DD-PBE0 on HSE06 geometries gives a vacancy–P defect pair (V_{Si}–P_{Si}) in 4H-SiC (4H polytype, charge -1, spin 1, on the hexagonal site of Si and the quasi-cubic site of Si, about Cs symmetry, nucleus: Si with 4 C at 1.82 to 1.92 Å, 3.68 Å from the atom with the most spin) (remark: the isotropic part lacks core polarization) a ²⁹Si isotropic hyperfine coupling constant of 9.92 MHz and a ²⁹Si dipolar hyperfine coupling T (A∥ = a_iso + 2T) of 0.06 MHz.
HSE gives a substitutional S dopant (S_{Si}) in Si (charge +1, spin 1/2, about C3v symmetry, nucleus: Si with 3 Si at 2.35 Å and 1 S at 2.42 Å, 3.97 Å from the atom with the most spin) (remark: the isotropic part lacks core polarization) a ²⁹Si isotropic hyperfine coupling constant of -19.6 MHz and a ²⁹Si dipolar hyperfine coupling T (A∥ = a_iso + 2T) of -10.4 MHz.